Simulation summary

| Formula | Functional | Remark | Transition-state energy relative to the separately adsorbed reactants [eV] |
|---|---|---|---|
| TiCl4* + AlCl2* ⟶ AlCl3* + TiCl3* step at the Al-terminated γ-TiAl (110) slab | optB88-vdW//rev-vdW-DF2 | the same calculation in rev-vdW-DF2 missed its lab check | 0.37 |